First-principles data

Electrons in monoclinic BaBiO3 (space group C2/m) was studied in HSE06 + spin-orbit coupling, where its peak τ-scaled power factor σS²/τ at room temperature under the constraint abs(S) ≥ 100 μV K⁻¹ equals 4.2 ×10¹⁰ W/(m K² s) and its peak τ-scaled power factor σS²/τ at 600 K under the constraint abs(S) ≥ 100 μV K⁻¹ equals 20 ×10¹⁰ W/(m K² s).